Simulation summary

La26As13Te11Br2 [No. 1], far configuration by DFT-r2SCAN -> minimum distance between the two bromine atoms 7.560 angstrom